DFT results

Calculations on an O atom (bonded to 2 Ga and 1 Zn; 3.99 Å from the defect) at interstitial H (charge +1; as a hydroxyl; nearest metals Zn at 2.4 Å, Zn at 2.5 Å, Ga at 2.6 Å, In at 2.8 Å and Zn at 2.8 Å) in non-crystalline InGaZnO4 formed by cooling at 270 kelvin per picosecond with r2SCAN meta-GGA (remark: not checked against measurements; a learned potential made the glass; includes a lasting rearrangement of the glass; without the cell's charged background, about 0.2 eV higher per unit of positive charge; with the core hole its sign may differ) yield an initial-state O 1s binding-energy shift (relative to its element's mean in the defect-free film) of 0.06 eV and an initial-state O 1s binding-energy shift (relative to the same atom without the defect) of -0.09 eV.